Computed values

Within rev-vdW-DF2, the reaction Pt(CH2CHCH2)2(g) + 1/3 Si3H8(g) → PtSi(s) + 2 CH3CHCH2(g) + 1/3 H2(g) (remark: this method missed its lab check, putting depositions too far uphill) is found to have an electronic reaction energy of -3.49 eV, a reaction free energy with each gas at 1 bar (200 °C) of -4.11 eV, a reaction free energy with each gas at 1 bar (300 °C) of -4.27 eV and a reaction free energy with each gas at 1 bar (400 °C) of -4.41 eV.
a 4-atom Pt cluster on Ir(111) (lowest form found, unreacted with the surface) was studied in r2SCAN+rVV10 (remark: this method missed its lab check; a larger cell may hold a lower, longer shape), where its binding energy per atom against isolated adatoms (positive if bound) equals 0.35 eV, its energy to detach one atom as an isolated adatom equals 0.41 eV, its energy per atom relative to the bulk metal equals 0.59 eV, its binding energy per atom against free atoms (positive if bound) equals 5.52 eV and its energy to split into adsorbed clusters of 2 and 2 atoms equals 0.79 eV.
the H-transfer step from adsorbed CH3CH2CH2 to the Ru(10-15) surface, CH3CH2CH2* → CH3CHCH2* + H* was studied in r2SCAN+rVV10//rev-vdW-DF2 (remark: not checked against measurements), where its reaction energy (each species adsorbed separately) equals -0.64 eV.
Within ωB97X-D3(BJ), gaseous SiHMe2Cl⁺ (doublet, cation of: chlorodimethylsilane) is found to have a Si-H distance (center to ligand) of 1.471 Å, a shortest Si-C distance (center to ligand) of 1.829 Å, a longest Si-C distance (center to ligand) of 2.210 Å, a Si-Cl distance of 1.988 Å, a C-Si-C angle of 103 degrees and a smallest C-Si-Cl angle of 99 degrees.
the gas-phase reaction RhCp(C2H4)2 + H2 → RhH(C2H4)2 + CpH was studied in ωB97M(2)//PBE0-D3(BJ) (remark: not checked against measurements; the saddle lies below the separated products; oxidative addition wasn't searched), where its activation enthalpy at 298 K (one step, from separated reactants) equals 180.9 kJ/mol.
Within CCSD(T)//ωB97X-D3(BJ), the dipolar dissociation (DD) channel e⁻ + BCl(OH)2 → Cl⁻ + [B(OH)2]⁺ + e⁻ (gas phase) (remark: not checked against measurements) is found to have a thermochemical threshold energy at 0 K of 8.48 eV.
Within LDA, wz-Al0.67Sc0.33N with a cation-site B concentration of 8.33% ((0001) film at +3% biaxial strain, one quasi-random Al28Sc16B4N48 cell) (remark: not checked against measurements) is found to have a lattice constant a of 3.326 Å and a lattice constant c of 4.588 Å.
Within LAK on r2SCAN geometries, a Zn atom (bonded to 4 O at 1.91 to 2.08 Å) (the lower in coupling of 2 such) in amorphous In-Zn oxide (In:Zn = 1:2) (defect-free, quenched sample 2) (remark: such values missed their lab check; a learned potential made the glass) is found to have a quadrupole coupling C_Q of ⁶⁷Zn of -23.6 MHz.